Formula & Symmetry & Theory & Remark & Mixing energy relative to CaF2 and HgF2 in the Fm-3m structure [meV atom⁻¹] \\
\hline
CaHgF4 & #123 & DFT-HSE06 & doubtful: it includes the strain energy of another functional's geometry & 0.810 \\
Ca3HgF8 & #221 & DFT-HSE06 & doubtful: it includes the strain energy of another functional's geometry & 0.378 \\